Computed values

r2SCAN gives a Ga-site vacancy (VGa) in alpha-GaN (spin state with total moment 1 μB for defect charge -2 and 0 μB for defect charge -3) (remark: such energies were too low in their lab check) an E_em^vert (e⁻ capture, initial q = -2) of 0.13 eV, a vertical excitation energy from the defect level to the CBM, initial charge state -3 of 0.94 eV, a vertical transition energy for radiative hole capture, initial charge state -3 of 1.42 eV and a vertical photoionization energy for hole emission from charge state -2 of 2.23 eV.

r2SCAN predicts that a Ni dopant on a Si site (NiSi) in zinc-blende SiGe (ordered alloy, total magnetic moment 2 μB for q = 0 and 1 μB for q = -1) (remark: the same atoms are lower as another defect; the spin is unsure; such energies were too low in their lab check) has an E_em^vert (e⁻ capture, initial q = 0) of 0.36 eV, a vertical excitation energy from the defect level to the CBM, initial charge state -1 of 0.54 eV, a vertical transition energy for radiative hole capture, initial charge state -1 of 0.23 eV and a vertical photoionization energy for hole emission from charge state 0 of 0.41 eV.

DD-r2SCAN predicts that a Cr dopant on a Si site (CrSi) in beta-Si₃N₄ [P6₃/m] (spin state with total moment 2 μB for defect charge 0 and 3 μB for defect charge -1) (remark: such values missed their lab check) has an E_em^vert (e⁻ capture, initial q = 0) of 3.16 eV, a vertical excitation energy from the defect level to the CBM, initial charge state -1 of 5.05 eV, a vertical transition energy for radiative hole capture, initial charge state -1 of 1.90 eV and a vertical photoionization energy for hole emission from charge state 0 of 3.79 eV.

DD-r2SCAN gives Zn on Si's site in diamond cubic Si [Fd-3m] (net spin 2 μB at charge 0 and 1 μB at charge -1) (remark: the spin is unsure; such values missed their lab check) an E_em^vert (e⁻ capture, initial q = 0) of 0.74 eV and a vertical photoionization energy for hole emission from charge state 0 of 0.41 eV.

HISS gives Tc replacing Ga in monoclinic indium gallium zinc oxide InGaZnO4 [P2/m] (ordered cation arrangement, net magnetization 2 μB (q = +2), 3 μB (q = +1)) (remark: a lower electronic state was found; such values missed their lab check) an E_em^vert (e⁻ capture, initial q = +2) of 0.14 eV, a vertical excitation energy from the defect level to the CBM, initial charge state +1 of 3.18 eV, a vertical transition energy for radiative hole capture, initial charge state +1 of 0.86 eV and a vertical photoionization energy for hole emission from charge state +2 of 3.91 eV.

DD-r2SCAN gives a Re dopant on a Hf site (ReHf) in baddeleyite-type HfO₂ (spin state with total moment 1 μB for defect charge -4 and 0 μB for defect charge -5) (remark: an unsure charge correction; the host also self-traps holes; such values missed their lab check) a vertical transition energy for radiative hole capture, initial charge state -5 of 4.81 eV and a vertical photoionization energy for hole emission from charge state -4 of 6.47 eV.

DD-r2SCAN predicts that a Ru dopant on an Al site (RuAl) in corundum (Al₂O₃) (spin state with total moment 2 μB for defect charge +1 and 1 μB for defect charge 0) (remark: such values missed their lab check) has an E_em^vert (e⁻ capture, initial q = +1) of 5.41 eV, a vertical excitation energy from the defect level to the CBM, initial charge state 0 of 7.57 eV, a vertical transition energy for radiative hole capture, initial charge state 0 of 2.57 eV and a vertical photoionization energy for hole emission from charge state +1 of 4.74 eV.

DD-r2SCAN predicts that an In-site vacancy (VIn) in c-In₂O₃ (In site, CN = 6 (O), d_avg = 2.18 Å, M = 1 μB (q = -2), 0 μB (q = -3), metastable at q = -2) (remark: one charge is never the lowest (negative U); the host also self-traps holes; such values missed their lab check) has a vertical transition energy for radiative hole capture, initial charge state -3 of 1.21 eV.

r2SCAN predicts that Cu on Hf's site in HfZrO4 [Pc] (net spin 2 μB at charge -1 and 1 μB at charge -2) (remark: the host also self-traps holes; such energies were too low in their lab check) has a vertical transition energy for radiative hole capture, initial charge state -2 of 0.43 eV and a vertical photoionization energy for hole emission from charge state -1 of 2.13 eV.

DD-r2SCAN predicts that a B dopant on a Si site (BSi) in low quartz (SiO₂) (N↑ − N↓ equivalent to 2 μB at q = +1 and 1 μB at q = 0, higher-lying local minimum at q = +1) (remark: the same atoms are lower as another defect; such values missed their lab check) has an E_em^vert (e⁻ capture, initial q = +1) of 6.91 eV, a vertical excitation energy from the defect level to the CBM, initial charge state 0 of 10.52 eV, a vertical transition energy for radiative hole capture, initial charge state 0 of 0.06 eV and a vertical photoionization energy for hole emission from charge state +1 of 3.67 eV.

HSE06 predicts that an As dopant on an O site (AsO) in beta-Ga₂O₃ (O site, CN = 3 (Ga), d_avg = 1.91 Å, M = 1 μB (q = +2), 0 μB (q = +1), metastable at q = +1) (remark: one charge is never the lowest (negative U); the host also self-traps holes; such energies were too low in their lab check) has a vertical transition energy for radiative hole capture, initial charge state +1 of 1.12 eV and a vertical photoionization energy for hole emission from charge state +2 of 3.31 eV.

r2SCAN predicts that a Be dopant on a C site (BeC) in 4H-SiC (at the k site of C, total magnetic moment 0 μ_B for q = +4 and 1 μ_B for q = +3) (remark: it has rearranged away from the named sites; an unsure charge correction; such energies were too low in their lab check) has an E_em^vert (e⁻ capture, initial q = +4) of 1.84 eV and a vertical photoionization energy for hole emission from charge state +4 of 0.76 eV.

HISS gives an Os dopant on a Zr site (OsZr) in baddeleyite (ZrO₂) (spin state with total moment 3 μB for defect charge +1 and 2 μB for defect charge 0) (remark: the host also self-traps holes; such values missed their lab check) a vertical transition energy for radiative hole capture, initial charge state 0 of 2.23 eV and a vertical photoionization energy for hole emission from charge state +1 of 4.08 eV.

HISS predicts that a B-site vacancy (VB) in zinc-blende BAs (spin state with total moment 1 μB for defect charge -2 and 0 μB for defect charge -3) (remark: such values missed their lab check) has an E_em^vert (e⁻ capture, initial q = -2) of 0.26 eV, a vertical excitation energy from the defect level to the CBM, initial charge state -3 of 0.53 eV, a vertical transition energy for radiative hole capture, initial charge state -3 of 1.62 eV and a vertical photoionization energy for hole emission from charge state -2 of 1.89 eV.

r2SCAN predicts that an Al dopant on a Si site (AlSi) in N2 O1 Si2 [Cmc2₁] (spin state with total moment 1 μB for defect charge 0 and 0 μB for defect charge -1) (remark: such energies were too low in their lab check) has an E_em^vert (e⁻ capture, initial q = 0) of 4.88 eV and a vertical photoionization energy for hole emission from charge state 0 of 0.75 eV.